compound  symmetry  functional  remark  enthalpy of formation [eV/atom]
TaWCSi  #160  r²SCAN  -  -0.10
Y4AuAsSe2  #10  HSE06  doubtful: it includes the strain energy of another functional's geometry  -1.66